DFT results

- TiZrGe2As2 (space group No. 99): HSE06 hybrid DFT C33 255.2 GPa, C44 65.28 GPa, polycrystalline Poisson's ratio ν (Hill average) 0.223, longitudinal wave speed cL in a polycrystal 5.845 km/s, polycrystalline transverse sound velocity 3.491 km/s, ΘD (elastic) 443.2 K
- PtNiCuAl3 (space group No. 156): HSE06 hybrid DFT C33 315.4 GPa, C44 57.28 GPa, polycrystalline Poisson's ratio ν (Hill average) 0.322, longitudinal wave speed cL in a polycrystal 5.474 km/s, polycrystalline transverse sound velocity 2.804 km/s, ΘD (elastic) 396.4 K
- V4W (space group No. 166): DFT (PBEsol) C33 280.0 GPa, C44 69.57 GPa, unscreened plasma energy averaged over polarisation directions 6.840 eV, intraband plasma frequency ωp (E ∥ ab) 6.997 eV, ωp ∥ c 6.514 eV, (ρλ)_avg over directions 4.737 10⁻¹⁶ Ω m²
- MgLa2InN (space group No. 123): DFT (PBEsol) C33 93.13 GPa, C44 59.09 GPa, polycrystalline Poisson's ratio ν (Hill average) 0.244, longitudinal wave speed cL in a polycrystal 4.630 km/s, polycrystalline transverse sound velocity 2.694 km/s, ΘD (elastic) 312.0 K
- Ca2Sn2SiP (space group No. 99): DFT (PBEsol) C33 92.34 GPa, C44 16.75 GPa, unscreened plasma energy averaged over polarisation directions 3.605 eV, intraband plasma frequency ωp (E ∥ ab) 4.003 eV, ωp ∥ c 2.635 eV, (ρλ)_avg over directions 23.56 10⁻¹⁶ Ω m²
- NaAgPtBr6 (space group P312): DFT (PBEsol) C33 20.40 GPa, C44 3.15 GPa, polycrystalline Poisson's ratio ν (Hill average) 0.401, longitudinal wave speed cL in a polycrystal 2.102 km/s, polycrystalline transverse sound velocity 0.856 km/s, ΘD (elastic) 94.00 K
- LaRuIrB2 (space group No. 119): DFT (PBEsol) C33 177.0 GPa, C44 43.41 GPa, unscreened plasma energy averaged over polarisation directions 3.018 eV, intraband plasma frequency ωp (E ∥ ab) 3.083 eV, ωp ∥ c 2.884 eV, (ρλ)_avg over directions 28.89 10⁻¹⁶ Ω m²
- SrCaNI (space group R-3m): DFT-LDA C33 103.6 GPa, C44 32.44 GPa, polycrystalline Poisson's ratio ν (Hill average) 0.246, longitudinal wave speed cL in a polycrystal 4.676 km/s, polycrystalline transverse sound velocity 2.714 km/s, ΘD (elastic) 314.3 K
- CaSc2AlO (space group No. 123): DFT (PBEsol) C33 169.5 GPa, C44 62.84 GPa, unscreened plasma energy averaged over polarisation directions 2.889 eV, intraband plasma frequency ωp (E ∥ ab) 3.061 eV, ωp ∥ c 2.509 eV, (ρλ)_avg over directions 20.50 10⁻¹⁶ Ω m²
- Rb2CdCl2Br2 (space group I4/mmm): DFT (PBEsol) C33 34.34 GPa, C44 4.20 GPa, polycrystalline Poisson's ratio ν (Hill average) 0.326, longitudinal wave speed cL in a polycrystal 2.827 km/s, polycrystalline transverse sound velocity 1.436 km/s, ΘD (elastic) 150.2 K
- Na2SrPbCl6 (space group No. 146): DFT (PBEsol) C33 26.30 GPa, C44 10.27 GPa, polycrystalline Poisson's ratio ν (Hill average) 0.340, longitudinal wave speed cL in a polycrystal 3.163 km/s, polycrystalline transverse sound velocity 1.559 km/s, ΘD (elastic) 171.3 K
- WPt3Zn2 (space group P4/mmm): HSEsol C33 317.6 GPa, C44 102.0 GPa, polycrystalline Poisson's ratio ν (Hill average) 0.305, longitudinal wave speed cL in a polycrystal 4.593 km/s, polycrystalline transverse sound velocity 2.432 km/s, ΘD (elastic) 333.8 K
- K2CdSiTe4 (space group I-42m): DFT (PBEsol) C33 52.54 GPa, C44 7.96 GPa, polycrystalline Poisson's ratio ν (Hill average) 0.277, longitudinal wave speed cL in a polycrystal 2.652 km/s, polycrystalline transverse sound velocity 1.473 km/s, ΘD (elastic) 154.0 K
- SrPdSb (space group P63/mmc): DFT (PBEsol) C33 64.07 GPa, C44 24.82 GPa, polycrystalline Poisson's ratio ν (Hill average) 0.318, longitudinal wave speed cL in a polycrystal 3.790 km/s, polycrystalline transverse sound velocity 1.960 km/s, ΘD (elastic) 219.0 K
- BaRhCoP2 (space group No. 119): DFT (PBEsol) C33 130.0 GPa, C44 48.82 GPa, polycrystalline Poisson's ratio ν (Hill average) 0.263, longitudinal wave speed cL in a polycrystal 5.022 km/s, polycrystalline transverse sound velocity 2.848 km/s, ΘD (elastic) 358.7 K
- NaAgS (space group No. 187): DFT (PBEsol) C33 41.55 GPa, C44 6.50 GPa, polycrystalline Poisson's ratio ν (Hill average) 0.396, longitudinal wave speed cL in a polycrystal 3.570 km/s, polycrystalline transverse sound velocity 1.480 km/s, ΘD (elastic) 181.3 K
- LuScV2O8 (space group I-4): HSE06 hybrid DFT C33 225.0 GPa, C44 52.56 GPa, polycrystalline Poisson's ratio ν (Hill average) 0.334, longitudinal wave speed cL in a polycrystal 6.594 km/s, polycrystalline transverse sound velocity 3.294 km/s, ΘD (elastic) 496.5 K
- LaRhGa3 (space group No. 107): DFT (PBEsol) C33 145.3 GPa, C44 34.50 GPa, polycrystalline Poisson's ratio ν (Hill average) 0.349, longitudinal wave speed cL in a polycrystal 4.210 km/s, polycrystalline transverse sound velocity 2.026 km/s, ΘD (elastic) 252.8 K
- SrCa2F6 (space group No. 162): DFT-LDA C33 51.46 GPa, C44 36.85 GPa, polycrystalline Poisson's ratio ν (Hill average) 0.326, longitudinal wave speed cL in a polycrystal 5.279 km/s, polycrystalline transverse sound velocity 2.682 km/s, ΘD (elastic) 357.3 K
- RhCu2Zn3 (space group P4/mmm): DFT (PBEsol) C33 161.3 GPa, C44 105.8 GPa, unscreened plasma energy averaged over polarisation directions 6.697 eV, intraband plasma frequency ωp (E ∥ ab) 6.694 eV, ωp ∥ c 6.703 eV, (ρλ)_avg over directions 9.900 10⁻¹⁶ Ω m²
- BaMgAg (space group No. 129): DFT (PBEsol) C33 25.34 GPa, C44 11.28 GPa, polycrystalline Poisson's ratio ν (Hill average) 0.370, longitudinal wave speed cL in a polycrystal 2.632 km/s, polycrystalline transverse sound velocity 1.196 km/s, ΘD (elastic) 128.8 K
- Na2SnF6 (space group No. 162): DFT (PBEsol) C33 67.90 GPa, C44 31.98 GPa, polycrystalline Poisson's ratio ν (Hill average) 0.274, longitudinal wave speed cL in a polycrystal 4.410 km/s, polycrystalline transverse sound velocity 2.459 km/s, ΘD (elastic) 339.8 K
- CsMgBiBr6 (space group No. 149): SOGGA C33 13.15 GPa, C44 5.17 GPa, polycrystalline Poisson's ratio ν (Hill average) 0.339, longitudinal wave speed cL in a polycrystal 2.182 km/s, polycrystalline transverse sound velocity 1.076 km/s, ΘD (elastic) 105.9 K
- ZrPt2S3Se3 (space group P3m1): rVV10 C33 37.15 GPa, C44 17.71 GPa, polycrystalline Poisson's ratio ν (Hill average) 0.244
- TaCo2P2 (space group No. 164): HSE06 hybrid DFT C33 379.2 GPa, C44 132.1 GPa, polycrystalline Poisson's ratio ν (Hill average) 0.297, longitudinal wave speed cL in a polycrystal 6.443 km/s, polycrystalline transverse sound velocity 3.460 km/s, ΘD (elastic) 492.6 K
- RbBe4As3 (space group No. 123): GAM C33 70.44 GPa, C44 23.29 GPa, polycrystalline Poisson's ratio ν (Hill average) 0.238, longitudinal wave speed cL in a polycrystal 4.558 km/s, polycrystalline transverse sound velocity 2.674 km/s, ΘD (elastic) 334.4 K
- Ca4SnAs (space group No. 123): DFT (PBEsol) C33 79.37 GPa, C44 16.34 GPa, unscreened plasma energy averaged over polarisation directions 2.356 eV, intraband plasma frequency ωp (E ∥ ab) 2.213 eV, ωp ∥ c 2.618 eV, (ρλ)_avg over directions 32.85 10⁻¹⁶ Ω m²
- MgCd2InPd6Si2 (space group R3m): DFT (PBEsol) C33 256.9 GPa, C44 40.28 GPa, maximum phonon frequency at Γ (simulation cell) 421.1 cm⁻¹, polycrystalline Poisson's ratio ν (Hill average) 0.353, longitudinal wave speed cL in a polycrystal 4.757 km/s, polycrystalline transverse sound velocity 2.265 km/s
- Y4Ga2N (space group No. 139): DFT (PBEsol) C33 127.9 GPa, C44 17.68 GPa, polycrystalline Poisson's ratio ν (Hill average) 0.301, longitudinal wave speed cL in a polycrystal 4.858 km/s, polycrystalline transverse sound velocity 2.593 km/s, ΘD (elastic) 305.2 K
- TiPt4Al3 (space group I4/mmm): N12 C33 348.7 GPa, C44 60.01 GPa, polycrystalline Poisson's ratio ν (Hill average) 0.385, longitudinal wave speed cL in a polycrystal 4.496 km/s, polycrystalline transverse sound velocity 1.942 km/s, ΘD (elastic) 267.2 K
- Nb2MoZn (space group No. 123): HSE06 hybrid DFT C33 239.0 GPa, C44 79.16 GPa, polycrystalline Poisson's ratio ν (Hill average) 0.308, longitudinal wave speed cL in a polycrystal 5.767 km/s, polycrystalline transverse sound velocity 3.039 km/s, ΘD (elastic) 398.7 K
- ScCu4ZnAl2 (space group No. 123): DFT (PBEsol) C33 133.3 GPa, C44 74.16 GPa, polycrystalline Poisson's ratio ν (Hill average) 0.336, longitudinal wave speed cL in a polycrystal 5.333 km/s, polycrystalline transverse sound velocity 2.650 km/s, ΘD (elastic) 370.4 K